DFT (r2SCAN) predicts that C54 TiSi2(001) with 8.3 H atoms per nm², deposited at random and annealed (mean of 2 samples, 157 Å² surface cell, with a the shortest axis and c the longest) (remark: the bare face reconstructs in this cell) has a mean length of the Si–H bonds joining the added atoms to the substrate of 1.62 Å and a mean length of the Ti–H bonds joining the added atoms to the substrate of 1.90 Å.